Calculated properties

Crystal	Symmetry	System	Theory	Result
AgGaGeSe4	I-4	-	r2SCANh	formation energy from the elements -0.48 eV per atom
Ag2GeO3 (001)	P212121	-	r2SCAN meta-GGA	surface energy 0.76 J/m²
Ca2Sc2Sn2O	I4/mmm	-	Boltzmann equation in the hybrid HSE06	wave-like tunneling fraction of κL at 300 K from the Boltzmann transport equation with HSE06 3.17 %; mean relative phonon linewidth at 300 K (HSE06) 1.8 %
SnLa2Si2	P4/mbm	-	r2SCAN+rVV10	net magnetic moment μ 0.00 μB per atom
Ti4CrBi2	I4/mcm	-	r2SCAN meta-GGA	shear modulus μ 49 GPa; E-modulus 119 GPa
HfSc4N4 (0001)	R-3m	-	r2SCAN meta-GGA	WF 4.52 eV
MgCa3Se4	P4/mmm	-	HSE06 hybrid DFT	computed minimum direct band gap 2.95 eV; computed band gap including spin-orbit coupling 2.80 eV
Ag2ZnBr2Cl2	Pmn21	(101) surface	r2SCAN+rVV10	surface energy 0.22 J/m²